DFT results

| crystal | symmetry | functional | remark | formation energy from the elements [eV/atom] |
|---|---|---|---|---|
| tin silicide (SnSi$_2$) | I$\bar{4}$m2 | SCAN | doubtful: it includes the strain energy of another functional's geometry | 0.19 |